Computed values

At the r2SCAN+rVV10, against HSE06's band edges level, a H interstitial (Hᵢ) in rhombohedral CsSmS₂ (space group R3̄m, No. 166) (remark: 4f levels left out) shows a depth ΔE of the deepest defect level from the closer of Ec and Ev of 0.85 eV, an interstitial hydrogen donor depth EC − ED of 0.85 eV and an acceptor ionization energy ΔEA from the valence band edge of 2.06 eV.

According to r2SCAN, against HSE06's band edges, a H interstitial (Hᵢ) in monoclinic Pb₂O(SO₄) (space group C2/m, No. 12) has a depth ΔE of the deepest defect level from the closer of Ec and Ev of 1.22 eV, an interstitial hydrogen donor depth EC − ED of 1.22 eV and an acceptor ionization energy ΔEA from the valence band edge of 3.08 eV.

At the r2SCAN, against HSE06's band edges level, a H interstitial (Hᵢ) in spinel Er₂CdS₄ (remark: 4f levels left out) shows a depth ΔE of the deepest defect level from the closer of Ec and Ev of 0.08 eV, a donor level below the CBM of 0.08 eV and a Hi acceptor level above the VBM of 1.93 eV.

According to r2SCAN+rVV10, against HSE06's band edges, a H interstitial (Hᵢ) in orthorhombic BaSnS₃ (space group Pnma, No. 62) has a depth ΔE of the deepest defect level from the closer of Ec and Ev of 0.15 eV, a donor level below the CBM of 0.15 eV and a Hi acceptor level above the VBM of 1.69 eV.

At the r2SCAN+rVV10, against HSE06's band edges level, a H interstitial (Hᵢ) in orthorhombic La₂S₃ (space group Pnma, No. 62) shows a depth ΔE of the deepest defect level from the closer of Ec and Ev of 0.36 eV, a donor level below the CBM of 0.36 eV and a Hi acceptor level above the VBM of 1.37 eV.

At the r2SCAN, against HSE06's band edges level, a H interstitial (Hᵢ) in orthorhombic Y₂HfS₅ (space group Pnma, No. 62) shows a depth ΔE of the deepest defect level from the closer of Ec and Ev of 0.50 eV, a donor level below the CBM of 0.50 eV and an acceptor ionization energy ΔEA from the valence band edge of 1.55 eV.

According to r2SCAN, against HSE06's band edges, N replacing O (NO) in InGaO₃ II has a depth ΔE of the deepest defect level from the closer of Ec and Ev of 0.92 eV, a donor level below the CBM of 2.36 eV and an acceptor ionization energy ΔEA from the valence band edge of 2.82 eV.

At the r2SCAN+rVV10, against HSE06's band edges level, interstitial H in CrZr6I12 (space group R-3) shows a depth ΔE of the deepest defect level from the closer of Ec and Ev of 0.57 eV, a donor level below the CBM of 0.57 eV and a Hi acceptor level above the VBM of 1.56 eV.

At the r2SCAN, against HSE06's band edges level, a H interstitial (Hᵢ) in cubic Li₃AlN₂ (space group Ia3̄, No. 206) shows a depth ΔE of the deepest defect level from the closer of Ec and Ev of 1.30 eV, a donor level below the CBM of 1.30 eV and an acceptor ionization energy ΔEA from the valence band edge of 2.85 eV.

According to r2SCAN+rVV10, against HSE06's band edges, a H interstitial (Hᵢ) in monoclinic Ca₂BiI (space group C2/m, No. 12) has a depth ΔE of the deepest defect level from the closer of Ec and Ev of 0.61 eV, a donor level below the CBM of 0.97 eV and an acceptor ionization energy ΔEA from the valence band edge of 0.61 eV.

According to r2SCAN+rVV10, against HSE06's band edges, interstitial H in RbGeI3 (space group P212121) has a depth ΔE of the deepest defect level from the closer of Ec and Ev of 1.06 eV, a donor level below the CBM of 1.75 eV and a Hi acceptor level above the VBM of 1.06 eV.

At the r2SCAN+rVV10, against HSE06's band edges level, a H interstitial (Hᵢ) in tetragonal RbIF (space group I4/mmm, No. 139) shows a depth ΔE of the deepest defect level from the closer of Ec and Ev of 0.90 eV, a donor level below the CBM of 0.90 eV and a Hi acceptor level above the VBM of 2.23 eV.